DFT (r2SCAN) gives a dilute Ge solute in AlB2-type TaB2 (space group P6/mmm) a heat of solution of Ge of 3.67 eV, a heat of solution of Ge at saturation of 3.67 eV and a change of volume by one atom of Ge of 3.3 Å³. DFT (r2SCAN) gives a dilute Ge dopant in orthorhombic nickel monosilicide (space group Pmmn) a heat of solution of Ge of 0.56 eV, a heat of solution of Ge at saturation of 0.56 eV and a change of volume by one atom of Ge of 2.8 Å³. DFT (r2SCAN) gives a dilute Ge solute in Ta4NbC4 (space group I4/m) a heat of solution of Ge of 3.79 eV, a heat of solution of Ge at saturation of 4.31 eV and a change of volume by one atom of Ge of 13.2 Å³. DFT (r2SCAN) predicts that a dilute Ge dopant in tetragonal Hf$_5$Si$_4$ (space group P4$_1$2$_1$2) has a heat of solution of Ge of -0.75 eV, a heat of solution of Ge at saturation of -0.02 eV and a change of volume by one atom of Ge of 1.8 Å³. DFT (r2SCAN) gives a dilute Ge dopant in tetragonal Fe$_5$Co$_4$ (space group I4/mmm) a heat of solution of Ge of 0.15 eV, a heat of solution of Ge at saturation of 0.20 eV and a change of volume by one atom of Ge of 1.9 Å³.